Simulation summary

When NbVN2 (Ama2) is calculated with DFT (PBE), the mean atomic volume is 9.8 Å³/atom.
When monoclinic Cd5Mg5S2Se8 (Cm) is calculated with PET-MAD-S 1.6 (machine-learned potential) (remark: without LO-TO splitting), the ω_max(Γ) is 358 cm-1.
When monoclinic Ba3SrO2Br4 (Cm) is calculated with HSE06@PBE, the theoretical E_g^dir is 4.807 eV.
We ran PET-MAD-S 1.6 (machine-learned potential) on trigonal TaSbI (P3m1) (remark: doubtful: it includes the strain energy of another functional's geometry) and found that its E_form is 0.02 eV/atom.
When tetragonal Pb2SnNb3O9 (P4/mmm) is calculated with DFT (PBE), the mean atomic volume is 13.5 Å³/atom.
When CdBi2 (I4122) is calculated with PET-MAD-S 1.6 (machine-learned potential) (remark: without LO-TO splitting), the ω_max(Γ) is 118 cm-1.
We ran DFT (PBEsol) on Mg2SnGeO6 (R3) (remark: doubtful) and found that its orientationally averaged effective hole mass (harmonic average) is 1.883 m0.
We ran DFT (PBEsol) on tetragonal Ba2HfZrO6 (P4/mmm) (at a pressure of 3 GPa) (remark: without LO-TO splitting) and found that its ω_max(Γ) is 756 cm-1.
We ran WC on zinc-blende germanium carbide (F-43m) (-1.5% (110) biaxial strain) and found that its orientationally averaged effective hole mass (harmonic average) is 0.346 m0, its strain energy is 7.298 meV per atom and its mean biaxial stress (tension positive) is -6.681 GPa.
We ran EAM (force field) on CuNi (P4/mmm) and found that its mean atomic volume is 11.4 Å³/atom.
When tetragonal BiLuAl2O6 (I-42m) (at a pressure of 4 GPa) is calculated with LAK, the theoretical electronic band gap is 3.54 eV.
When monoclinic Co2Pt3Ni (C2/m) (-1.5% (001) biaxial strain) is calculated with DFT (PBEsol), the mean density of states in a window of roughly ±0.2 eV centred on E_F is 1.075 states/eV per atom, the spin polarization around the Fermi energy is -63.19 %, the maximum site-projected spin moment is 1.851 μB, the strain energy is 7.431 meV per atom and the mean biaxial stress (tension positive) is -6.207 GPa.